crystal; system; theory; remark; result
first intermediate in the aqueous cleavage of the Si-N bond of SiH2(NH2)-NHSiH3 (a cluster model of hydrogen-rich nitride or polysilazane) by water (helped by H3PO4); "3 further explicit waters, etchant at 1 mol/L, associative path; at this point: adduct"; B3LYP-D4/C-PCM; -; "internuclear distance of the scissile Si–N bond to the leaving group 1.732 Å; Si–O bond distance (new bond) 1.853 Å; ∠(new ligand–central atom–leaving group) 91 deg"
gaseous CF3O; name: trifluoromethoxy radical; ωB97M-V//ωB97X-D3(BJ); not checked against measurements; "IP_vert 13.72 eV; vertical electron affinity (VEA) 3.48 eV; negative-ion vertical detachment energy 5.43 eV"